Simulation summary

Formula  Symmetry  System  Method  Remark  Result
gaseous Mo(C6H6)(CO)⁻  -  doublet, anion of: (benzene)(carbonyl)molybdenum  ωB97X-D3(BJ)  -  zero-point energy correction 2.923 eV
amorphous InGaZnO4 with a surface OH density of 6.9 nm⁻²  -  surface Zn atom (bonded to 4 O; 2.6 Å below the adsorbate-free surface's top heavy atom) beside intact adsorbed HfCl4, areal coverage of 0.86 per square nanometer  r2SCAN+rVV10  one small patch, and a learned potential made the glass; the surface is metastable, as it has a lower form; a bond of the surface opens  minimum Zn–O bond length 1.90 angstrom; longest Zn–O bond 2.02 angstrom
bare Cu(111) versus amorphous SiO2 with 4.1 OH per nm²  -  initial uptake of TaCl5 after the inhibitor aniline (100 Pa; a full layer wherever it stays), precursor at 10 Pa  transition-state theory on r2SCAN+rVV10 (no better than guessing on published processes)  this method missed its lab check on sticking probabilities; first steps on ideal surfaces, not a film's selectivity; one patch of a glass that a learned potential made; the slab has a lower form; this approach missed its lab check on selectivity  log10 of the ratio of the uptake rate on Cu(111) to that on SiO2 at 250 °C -26.3
Al(CH2CHCH2)(C2H5)2 adsorbed on Al/Co-terminated CoAl(110)  -  -  RPBE//rev-vdW-DF2  the same calculation in rev-vdW-DF2 missed its lab check; a bond is so stretched that an adsorbate may be little more than its pieces  adsorption energy (negative values indicate binding) -1.21 eV; ΔEf (vs. Al(s), CH4(g), H2(g)) 5.74 eV
Hf0.5Zr0.5O2:Co (Pca2₁, 6.25% cation-site substitution, 3.12% of O sites vacant for charge balance)  -  zero stress, single Hf15Zr15Co2O62 SQS, single domain, axis 1 ∥ long axis, axis 3 ∥ P (fluorite reference)  r2SCAN+rVV10  not checked against measurements  C44 74 GPa; C55 77 GPa; C66 104 GPa
Ru3(CO)12(cr)  -  4 formula units per primitive cell of the P21/c molecular crystal  r2SCAN-D4//rev-vdW-DF2  the same calculation in rev-vdW-DF2 missed its lab check on differences between like compounds; melting and decomposition are ignored; this method overstates metal-organics' vapor pressures, on average over tenfold  log₁₀(P_sat/Pa) at 0 °C -2.4; log₁₀(P_sat/Pa) at 25 °C -0.6; log₁₀(P_sat/Pa) at 50 °C 0.9; log₁₀(P_sat/Pa) at 100 °C 3.3; temperature giving 1 Torr saturation vapor pressure over the solid 346 K
OH-terminated amorphous Al2O3 (7.2 OH nm⁻²)  -  reaction C6H13S* + H2 → HexSH + H* at a full inhibitor layer of hexanethiol (bound by HexSH + OH* → C6H13S* + H2O; 4.5 per nm²), A = 1.11 nm² per cell  r2SCAN+rVV10  one patch of a glass that a learned potential made; the slab has a lower form  lower bound on the imaginary frequency of the transition state 646 cm^-1; ZPE correction to the transition-state energy, relative to the separated reactants 0.06 eV
β-Si3N4  P63/m, #176  Mg_{Si}–V_{N}, charge +1, on the N site with 3 Si at 1.73 Å, atom: Mg with 3 N at 1.90 to 1.91 Å, part of the defect  PBEsol ΔSCF on r2SCAN geometries  such values missed their lab check, which had only other elements; the frozen core may make Mg's shifts 10 to 20% too large  Mg 2p binding energy minus that of magnesium substituting for silicon in charge state -2 2.66 eV
perovskite SrTiO3 with 1 Cd for Sr in 8 formula units  -  stress-free, space group C2, pseudocubic axes a ≤ b ≤ c, single domain at 0 K and fixed strain  DFT (PBEsol)  the same calculation in r2SCAN+rVV10 missed its lab check; a very soft mode makes the permittivity uncertain along one axis; functionals disagree on whether it's polar; the cell is polar, so this may be a frozen ferroelectric's response; omits the quantum motion that keeps real SrTiO3 non-polar  mean static relative permittivity 330; static k-value in the a direction 620; static κ along the b axis 185; static dielectric constant along c 185
clean W(110)  -  reaction SiH(NMe2)3 → Si(NMe2)3* + H* (SiH(NMe2)3 = tris(dimethylamino)silane) at a full inhibitor layer of aniline (bound by aniline → C6H6N* + ½ H2; 2.0 per nm²), less one molecule per cell,, A = 1.48 nm² per cell  optB88-vdW//r2SCAN+rVV10  not checked against measurements; from a constrained structure, not a true saddle  transition-state energy relative to the separated reactants -2.12 eV
NH* + * → H* + N* on Al/Ni-terminated NiAl(110), with * a surface site  -  -  rev-vdW-DF2  -  N-H bond length in the transition state (breaking bond) 1.53 angstrom; TS imaginary mode frequency with a frozen slab (absolute value) 1174 cm^-1; total net Bader charge of the adsorbed species in the TS geometry -1.61 e; ZPE(TS) − ZPE(reactant state) -0.18 eV
the gas-phase dissociative electron attachment e⁻ + Mo(CO)3(CNMe) → Mo(CO)2(CNMe)⁻ + CO  -  CNMe: methyl isocyanide  B2GP-PLYP-D3(BJ)//ωB97X-D3(BJ)  not checked against measurements  Eth (thermochemical, 0 K) 0.84 eV
an isolated pair of neutral Mg and Si atoms  -  lowest electronic state found, relative to the separate atoms  scalar-relativistic r2SCAN  not checked against measurements  V(r = 1.4 Å) 12.52 eV; V(r = 1.5 Å) 9.096 eV; V(r = 1.6 Å) 6.195 eV; V(r = 1.8 Å) 2.238 eV; V(r = 2 Å) 0.106 eV; V(r = 2.2 Å) -0.903 eV
the gas-phase dissociative electron attachment e⁻ + ZrCl3(OPh) → ZrCl2(OPh) + Cl⁻  -  -  r2SCAN-D4//ωB97X-D3(BJ)  not checked against measurements  Eth (thermochemical, 0 K) 1.44 eV
the gas-phase reaction HfMe(OMe)3 → HfMe(OMe)2 + OMe  -  -  PBE0-D3(BJ)  -  Hf-L bond length in the reactant (L = leaving ligand, bound through O) 1.910 angstrom; Σ(Wiberg-Mayer bond orders) to the leaving ligand 1.00; relaxed bond force constant k_relaxed for the bond that dissociates 410 N/m; sum of Bader atomic charges over the leaving ligand in the reactant -0.66 e; electronic dissociation energy to frozen fragments 524 kJ/mol
YB2C2  P4/mbm, #127  crystal structure from r2SCAN  r2SCAN + spin-orbit coupling  -  ballistic conductance per unit area across the (001) plane 0.542 ×10¹⁵ S/m²; ballistic conductance per unit area across the (100) plane 0.496 ×10¹⁵ S/m²; ballistic conductance per unit area across the (110) plane 0.502 ×10¹⁵ S/m²; ballistic conductance per unit area across the (101) plane 0.504 ×10¹⁵ S/m²; ballistic conductance per unit area across the (111) plane 0.508 ×10¹⁵ S/m²